Simulation summary

## ordered Ge0.9Si0.1 [I-4, no. 82]
TASK results
calculated largest gap near E_F: 0.949 eV
calculated energy gap between occupied and unoccupied states: 0.949 eV

## Fe4B3 [C2/c, no. 15], (001) face, 3.7 Å film
r2SCAN results
remark: doubtful
WF: 4.6 eV

## Cd3S2Te [P6_3mc, no. 186], (10-10) face, 11.1 Å film
HISS results
ionization potential (IP): 5.8 eV

## RbScTe2 [P6_3/mmc, no. 194], neutral native Rb interstitial, 32-atom cell
r2SCAN results
greatest distance moved by any host atom: 1.063 Å

## Cs2Ga3 [I4/mmm, no. 139], (101) face, 17.3 Å film
PBEsol results
WF: 1.7 eV

## LiTiNO [Pmmn, no. 59], neutral O vacancy, 32-atom cell
MS-PBEl results
remark: doubtful: the moment doesn't fit the electron count, so bands are partly filled on this k-mesh
total spin magnetic moment of the cell: 0.756 Bohr magnetons
largest single-site spin moment (m_max): 0.084 Bohr magnetons

## ordered In0.5Ga0.5S [P2_1/m, no. 11], (010) face, 7.3 Å film
HSE06 results
calculated E_gap: 2.4 eV

## Cs2NH5 [Cm, no. 8]
PBEsol results
heat of formation: -0.3 eV/atom

## BaIn2Sb [P4mm, no. 99], Sn replacing In, 1 in 16
MACE-MPA-0 (machine-learned potential) results
energy of substitution: 0.1 eV

## SrCaIn2Al2Te4Se4 [P2]
PBEsol results
orientationally averaged effective hole mass (harmonic average): 0.667 m_0
formation energy referenced to the P422 phases of SrCaIn2Al2Te8 and SrCaIn2Al2Se8: 17.88 meV/atom

## TiMo2Ge6 [C222, no. 21]
r2SCAN-L results
remark: doubtful: it includes the strain energy of another functional's geometry
heat of formation: -0.1 eV/atom

## CuAu-type NbIr, Li replacing Nb, 1 in 16
MACE-MPA-0 (machine-learned potential) results
energy of substitution: 0.8 eV

## Y3Ag8, (001) slab, about 11 Å thick ({210} on the underlying cubic axes), with Cu for the outermost Ag
HSE06 results
WF: 3.6 eV

## Sb2AsS2 [C2/m, no. 12], Cr replacing Sb (3-fold site), 1 in 12
r2SCAN+D3(BJ) results
unit cell dimension a: 10.81 Å
unit-cell edge length b: 3.942 Å
c: 12.08 Å
average bond length at the dopant site (3 nearest neighbors): 2.457 Å
relative change in volume per atom: -3.071 %

## indium niobate (InNbO4) [P2/c, no. 13], Zn replacing In, 1 in 4
rVV10+U results
total spin magnetic moment of the cell: 0.998 Bohr magnetons
largest single-site spin moment (m_max): 0.127 Bohr magnetons

## PtNiC6N6 [Fm-3m, no. 225], neutral N vacancy, 28-atom cell
HSE06 results
calculated largest gap near E_F: 2.528 eV
calculated energy gap between occupied and unoccupied states: 2.528 eV
total spin magnetic moment of the cell: 5 Bohr magnetons
largest single-site spin moment (m_max): 1.713 Bohr magnetons

## HfCo4As2 [P4_2/mnm, no. 136], (100) face, 7.0 Å film
r2SCAN results
magnetic moment: 1.0 Bohr magnetons per atom

## FeAsSe [P2_1/c, no. 14], (010) face, 11.6 Å film
r2SCAN results
ionization potential (IP): 4.8 eV

## Tl3TaS4 [I-43m, no. 217], Ti replacing Ta, 1 in 4
PBEsol results
energy of substitution: 0.7 eV

## TiMn2Sb [Fm-3m], (110) surface, 4.2 Å film
PET-OMat-S (machine-learned potential) results
surface energy per unit area: 1.2 J/m^2

## VW [Pm-3m, no. 221], neutral B interstitial, 32-atom cell
HSE06 results
density of electronic states g(E) within roughly 0.4 eV on either side of the Fermi level: 0.661 states/eV per atom

## CaCo4P2 [P4_2/mnm, no. 136], neutral P vacancy, 28-atom cell
r2SCAN+rVV10 results
spin polarization ratio near the Fermi energy: -34.53 %
largest single-site spin moment (m_max): 1.670 Bohr magnetons

## Zr2Ir6B [Fm-3m, no. 225], (111) face, 4.6 Å film
HSEsol results
density of electronic states g(E) within roughly 0.2 eV on either side of the Fermi level: 0.291 states/eV per atom

## Ta3VCo2 [Fmm2]
SOGGA11 results
volume: 15 Å3/atom

## Mg5Ni [P-62m, no. 189], neutral Mg vacancy (next to 9 Mg and 3 Ni), 36-atom cell, Ni-rich
HSE06 results
remark: doubtful: it includes the strain energy of another functional's geometry
defect formation enthalpy ΔH_f: 1.0 eV

## MnZnTi2O6 [R3, no. 146], neutral Zn vacancy, 40-atom cell, from the pure elements
N12 results
remark: doubtful: it includes the strain energy of another functional's geometry
defect formation enthalpy ΔH_f: 1.7 eV

## LuLaO2 [R-3m, no. 166], neutral H interstitial, 28-atom cell
HSE06 results
density of electronic states g(E) within roughly 0.4 eV on either side of the Fermi level: 0.170 states/eV per atom

## YAu8Al4 [P-1, no. 2], neutral Al vacancy, 26-atom cell
PBEsol results
density of electronic states g(E) within roughly 0.4 eV on either side of the Fermi level: 0.372 states/eV per atom

## SrZnAsF, (100) slab, about 8 Å thick, with Sb for the outermost As
vdW-DF2 results
ionization potential (IP): 3.5 eV

## ScPdSi [P31m, no. 157], neutral Pd vacancy, 27-atom cell, from the pure elements
PBEsol results
defect formation enthalpy ΔH_f: 2.9 eV

## ordered Cd0.2Zn0.8Se0.4Te0.6 [R3m, no. 160], (11-20) face, 6.3 Å film
PBEsol results
electron affinity χ: 3.7 eV

## SrCa3Hf4O12 [Pm], In substituting for Ca (site 2 of 3), 1 in 6
r2SCAN+rVV10 results
calculated largest gap near E_F: 2.444 eV
calculated energy gap between occupied and unoccupied states: 0.749 eV